First-principles data

r²SCAN+rVV10 predicts that InAlP2S8 [P222] has a shortest P–S distance of 2.06 Å, a shortest Al–S distance of 2.25 Å and a shortest In–S distance of 2.46 Å.
r2SCAN predicts that SrAu2Sn2 [I4/mmm] has a mean Bader effective charge QB of Sr of 1.47 e, a mean Bader effective charge QB of Au of -1.02 e and a mean Bader effective charge QB of Sn of 0.29 e.
r²SCAN+rVV10 predicts that ReTe2Cl12 [P-1] has a bandgap pressure coefficient αP of -41.8 meV/GPa, a calculated V(dE_g/dV) of 0.61 eV, a calculated change in the smallest direct energy gap per unit volumetric strain of 0.55 eV, a volume scaling exponent of the magnetic moment of 0.05 and an incompressibility K of 14.5 GPa.
r²SCAN+rVV10 gives NaVP2Se6 [C2] a hole mass 10° off [10−1] of 1.9 m_0, a hole mass 4° off [101] of 2.6 m_0 and a b-axis hole mass mh,b of 5.0 m_0.
r²SCAN+U shifted to the HSE06 gap predicts that Na4Y3VO8 [C2/m] has a RI at 589 nm (46° from the c axis) of 1.77, a n(589 nm) at 11° from the a axis of 1.86 and a refractive index nb at 589 nm of 1.89.
r2SCAN gives ScZr5Ir6 [C2/m] a calculated E_gap with SO coupling of 0.00 eV.
r2SCAN predicts that NbPdGa2 [P4/mmm] has a real part ε1 of the complex permittivity for 633 nm light of 2.0 and an ε″(633 nm) of 19.
r2SCAN predicts that La3MgPd2 [P4/mmm] has a ρ × λ (worst axis) of 17.4 ×10⁻¹⁶ Ω m².
r2SCAN predicts that Sc5InGa6 [Immm] has a ρ × λ (worst axis) of 38.5 ×10⁻¹⁶ Ω m².
r2SCAN predicts that KMgCl3 [P4/mbm] has a mean Bader effective charge QB of K of 0.88 e, a mean Bader effective charge QB of Mg of 1.75 e and a mean Bader effective charge QB of Cl of -0.88 e.
r2SCAN gives Lu2W3O12 [Pbcn] a calculated Eg^dir (with SOC) of 4.89 eV.
r²SCAN+rVV10 predicts that Pt2AuBi8 [C2/m] has a ΔHf of -0.03 eV/atom.
r²SCAN+rVV10 gives C16H32N4O8S2 [P-1] a shortest H–O distance of 0.97 Å, a shortest H–N distance of 1.02 Å, a shortest C–H distance of 1.08 Å, a first-neighbor distance r(C–C) of 1.37 Å and a shortest O–S distance of 1.46 Å.
r2SCAN gives Co2NiPtN [P4/mmm] an unscreened free-electron (Drude) plasma energy of 3.29 eV, an unscreened plasma energy (minimum over polarisation directions) of 3.23 eV, a −ε′/ε″ (633 nm) of 0.08, a solar absorptance of an opaque sample of 43 %, a visible light transmittance of a 10 nm film of 22 % and a spectral extent of optical hyperbolicity of 0.00 eV.
r²SCAN+U gives CuCoGaO4 [Imma] a rigidity modulus of 75.3 GPa, an elastic modulus of 200 GPa, a Poisson's ratio of 0.33, a density ρ of 5.94 g/cm3, an incompressibility K of 191 GPa and a universal elastic anisotropy index of 0.62.
r2SCAN gives Zr4CuAu [P4/mmm] a calculated E_gap with SO coupling of 0.00 eV.